{"compound": "Nb2CoIr3", "space_group": "C2/m", "method": "HSE06", "remark": "doubtful", "volume [Å³ per atom]": 15.2}
{"compound": "ZrMo2Se8", "space_group": "C2/m", "method": "r2SCAN+D3(BJ)", "mean distance from the Se site to its first shell of neighbours [Å]": 2.440}
{"compound": "Ca3Ag2Al", "space_group": "P4/mmm", "method": "AM05", "calculated band gap [eV]": 0.00}
{"compound": "Zr2TiHfN4", "space_group": "P3m1", "method": "WC", "density of states within about 0.2 eV of the Fermi level [states/eV per atom]": 0.293}
{"compound": "Ta2O5", "space_group": "Pmmn", "system": "+1.6% biaxial strain in the (100) plane, other dimensions held", "method": "r2SCAN", "energy relative to the unstrained cell [meV/atom]": 10.07, "mean in-plane stress, positive in tension [GPa]": 6.891}
{"compound": "Na2AlGaS3Te", "space_group": "P1", "method": "r2SCAN+D3(BJ)", "calculated band gap [eV]": 3.36}
{"compound": "MgZr3", "space_group": "Pmm2", "method": "MS1", "volume [Å³ per atom]": 22.9}
{"compound": "SrW2O6", "space_group": "C2/m", "system": "-1.5% biaxial strain in the (001) plane, other dimensions held", "method": "HSE06", "mean distance to the nearest neighbour [Å]": 1.953, "shortest distance from O to its first shell of neighbours [Å]": 1.866, "longest distance from O to its first shell of neighbours [Å]": 2.081}
{"compound": "AlAsSnSe", "space_group": "P3m1", "method": "r2SCAN+D3(BJ)", "hole mass (harmonic mean over directions) [m_e]": 0.296}
{"compound": "B31 NiSi", "system": "biaxial ε∥ = +2%, (100) plane", "method": "PBEsol", "lowest optical phonon at the zone centre (negative if imaginary) [cm⁻¹]": 145.1}
{"compound": "Ni2PdSn", "space_group": "Cmcm", "method": "PBEsol", "remark": "without LO-TO splitting", "top optical phonon [cm⁻¹]": 248}
{"compound": "BeZn2SeTeS", "space_group": "Cm", "method": "SOGGA11", "energy of formation [eV per atom]": -0.57}
{"compound": "NbPdGe", "space_group": "P6_3mc", "method": "PBEsol", "remark": "without LO-TO splitting", "top optical phonon [cm⁻¹]": 248}
{"compound": "CaAl2SiSn", "space_group": "P3m1", "method": "r2SCAN+SOC", "density of states within about 0.2 eV of the Fermi level [states/eV per atom]": 0.156}
{"compound": "MgCd2S2Te", "space_group": "P3m1", "system": "P = 1.5 GPa", "method": "r2SCAN", "lowest optical phonon at the zone centre (negative if imaginary) [cm⁻¹]": 30.28}
{"compound": "MoWAu8", "space_group": "Cmmm", "method": "PET-MAD-S 1.6 (machine-learned potential)", "remark": "without LO-TO splitting", "top optical phonon [cm⁻¹]": 199}